Calculated properties

diamond cubic Si in Fd-3m, Sc on Si's site, charge 0, spin 1/2, about Cs symmetry, nucleus: Si with 4 Si at 2.35 to 2.36 Å, 7.17 Å from the atom with the most spin, mean of 2 alike; HSE06 (remark: sensitive to the k-mesh; the isotropic part lacks core polarization); isotropic ²⁹Si hyperfine parameter A_iso: -3.51 MHz; axial component b of the ²⁹Si hyperfine tensor (A∥ = a + 2b): -1.18 MHz